RhSn4 (#12), neutral point defect Vac_Rh, supercell size: 30 atoms, chemical potential limit: Rh-rich / r2SCAN / formation energy E_f: 1.97 eV